{"formula": "tetragonal NbScSr2O6", "sg": "P4/mmm", "xc": "SevenNet-l3i5+D3(BJ) (machine-learned potential)", "C44 [GPa]": 60.22}
{"formula": "trigonal In3PSb2", "sg": "P3m1", "xc": "PET-OMat-S (machine-learned potential)", "C44 [GPa]": 17.30, "Poisson's ratio (Voigt–Reuss–Hill average)": 0.288, "empirical Vickers hardness estimate [GPa]": 3.083, "longitudinal sound velocity vl (polycrystalline) [km/s]": 3.638, "polycrystalline transverse sound velocity [km/s]": 1.986, "elastic Debye temperature θD [K]": 205.4}
{"formula": "trigonal GaAlP2", "sg": "P3m1", "xc": "MACE-MPA-0 (machine-learned potential)", "C44 [GPa]": 36.88, "Poisson's ratio (Voigt–Reuss–Hill average)": 0.286, "empirical Vickers hardness estimate [GPa]": 6.594, "longitudinal sound velocity vl (polycrystalline) [km/s]": 6.805, "polycrystalline transverse sound velocity [km/s]": 3.726, "elastic Debye temperature θD [K]": 448.8}
{"formula": "tetragonal Al5In2P7", "sg": "I-4m2", "xc": "SevenNet-l3i5 (machine-learned potential)", "C44 [GPa]": 48.84}
{"formula": "trigonal AlB2P2Sb", "sg": "P3m1", "case": "at the lattice parameters of AlB2P2As", "xc": "DFT (PBE)", "C44 [GPa]": 55.98, "Poisson's ratio (Voigt–Reuss–Hill average)": 0.302, "longitudinal sound velocity vl (polycrystalline) [km/s]": 7.501, "polycrystalline transverse sound velocity [km/s]": 3.996, "elastic Debye temperature θD [K]": 534.4}
{"formula": "tetragonal HfBaO2S", "sg": "P4/mmm", "xc": "SevenNet-0 (machine-learned potential)", "C44 [GPa]": 45.84, "Poisson's ratio (Voigt–Reuss–Hill average)": 0.282, "longitudinal sound velocity vl (polycrystalline) [km/s]": 5.799, "polycrystalline transverse sound velocity [km/s]": 3.196, "elastic Debye temperature θD [K]": 403.1}
{"formula": "rhombohedral AgNiCu2", "sg": "R3m", "xc": "EAM (force field)", "C44 [GPa]": 26.19, "Poisson's ratio (Voigt–Reuss–Hill average)": 0.388, "longitudinal sound velocity vl (polycrystalline) [km/s]": 4.114, "polycrystalline transverse sound velocity [km/s]": 1.758, "elastic Debye temperature θD [K]": 249.3}
{"formula": "In5N2Sb3", "sg": "R3m", "xc": "PET-OMat-S (machine-learned potential)", "C44 [GPa]": 13.78}